SiO$_{2}$(101) (α-cristobalite, 4.9 single silanols/nm²), band of the antisymmetric Si-O stretch of O bonded to C and Si (mixed with the O-C stretch of CH3 bonded to O; 2 modes per cell) at the reacting site after the step O-H* + Si(nPr)(OMe)3 → O-Si(OMe)3* + C3H8, cell area 1.6 nm² / GGA-PBEsol (remark: the product may have lower forms) / average bond length for the stretching mode: 1.634 angstrom